DFT results

crystal; space group; case; functional; remark; highest-frequency Γ mode without LO–TO splitting [cm^-1]
YScN₂; C2/m, No. 12; -0.8% uniaxial strain along [100]; SevenNet-0 (machine-learned potential); without LO-TO splitting; 612
Na₃BiO₄; Cmmm, No. 65; -0.8% biaxial strain in the (001) plane; DFT-PBEsol; without LO-TO splitting; 558